DFT results

## BaSb (space group P-62m)
HSE06 + spin-orbit coupling results
intrinsic carrier concentration at 300 K: 5.9e+14 per cm³
intrinsic carrier concentration at 600 K: 2.6e+17 per cm³
intrinsic carrier concentration at 900 K: 3e+18 per cm³

## copper(III) oxide (space group Fdd2)
HSE06 + spin-orbit coupling results
intrinsic carrier concentration at 900 K: 7.6e+16 per cm³

## BaTaSe3 (space group P6_3/mmc)
r2SCAN + spin-orbit coupling results
remark: The undoped crystal's own electrons and holes change the coefficient by 10 μV/K or more up to 10²¹ per cm³ at 300 K, up to 10²¹ at 600 K and up to 10²¹ at 900 K, and the second set's often at heavier doping and lower temperature too. Those values, of which some even have their sign reversed, hang on the overlap, and on giving electrons and holes the same relaxation time. r2SCAN can close a real gap
intrinsic carrier concentration at 300 K: 7.6e+20 per cm³
intrinsic carrier concentration at 600 K: 8e+20 per cm³
intrinsic carrier concentration at 900 K: 8.7e+20 per cm³

## Ba8As5F (space group I-4)
r2SCAN + spin-orbit coupling results
remark: The undoped crystal's own electrons and holes change the coefficient by 10 μV/K or more up to 10¹⁸ per cm³ at 900 K, and the second set's often at heavier doping and lower temperature too. Those values hang on the gap, and on giving electrons and holes the same relaxation time. r2SCAN usually makes a gap too narrow. HSE06 gives these bands a gap of 1.40 eV
intrinsic carrier concentration at 600 K: 1.3e+15 per cm³
intrinsic carrier concentration at 900 K: 1.3e+17 per cm³

## HgCd2S3 (space group Cmc2_1)
r2SCAN + spin-orbit coupling results
remark: The undoped crystal's own electrons and holes change the coefficient by 10 μV/K or more up to 10¹⁸ per cm³ at 900 K, and the second set's often at heavier doping and lower temperature too. Those values hang on the gap, and on giving electrons and holes the same relaxation time. r2SCAN usually makes a gap too narrow. HSE06 gives these bands a gap of 1.60 eV
intrinsic carrier concentration at 600 K: 1.2e+15 per cm³
intrinsic carrier concentration at 900 K: 6.3e+16 per cm³

## Sr4BiSbO (space group I4mm)
HSE06 + spin-orbit coupling results
intrinsic carrier concentration at 600 K: 3.9e+14 per cm³
intrinsic carrier concentration at 900 K: 3.1e+16 per cm³

## SrAgBi (space group P6_3/mmc)
r2SCAN + spin-orbit coupling results
remark: The undoped crystal's own electrons and holes change the coefficient by 10 μV/K or more up to 10¹⁹ per cm³ at 300 K, up to 10²⁰ at 600 K and up to 10²⁰ at 900 K, and the second set's often at heavier doping and lower temperature too. Those values, of which some even have their sign reversed, hang on the overlap, and on giving electrons and holes the same relaxation time. r2SCAN can close a real gap
intrinsic carrier concentration at 300 K: 2.1e+19 per cm³
intrinsic carrier concentration at 600 K: 4.3e+19 per cm³
intrinsic carrier concentration at 900 K: 6.9e+19 per cm³

## CaRu2As2 (space group I4/mmm)
HSE06 + spin-orbit coupling results
intrinsic carrier concentration at 300 K: 4.1e+21 per cm³
intrinsic carrier concentration at 600 K: 4.1e+21 per cm³
intrinsic carrier concentration at 900 K: 4.1e+21 per cm³

## BeZnSn2As4 (space group I-42m)
r2SCAN + spin-orbit coupling results
remark: The undoped crystal's own electrons and holes change the coefficient by 10 μV/K or more up to 10¹⁸ per cm³ at 600 K and up to 10¹⁹ at 900 K, and the second set's often at heavier doping and lower temperature too. Those values, of which some even have their sign reversed, hang on the gap, and on giving electrons and holes the same relaxation time. r2SCAN usually makes a gap too narrow. HSE06 gives these bands a gap of 0.73 eV
intrinsic carrier concentration at 300 K: 1.9e+15 per cm³
intrinsic carrier concentration at 600 K: 3e+17 per cm³
intrinsic carrier concentration at 900 K: 2.4e+18 per cm³

## Ag2TeS3 (space group Cc)
r2SCAN + spin-orbit coupling results
intrinsic carrier concentration at 900 K: 3.2e+16 per cm³

## TlPt2Se3 (space group P-3m1)
HSE06 + spin-orbit coupling results
intrinsic carrier concentration at 600 K: 1.2e+16 per cm³
intrinsic carrier concentration at 900 K: 5.5e+17 per cm³

## MgAs2 (space group I4_122)
r2SCAN + spin-orbit coupling results
intrinsic carrier concentration at 600 K: 1.6e+14 per cm³
intrinsic carrier concentration at 900 K: 1.8e+16 per cm³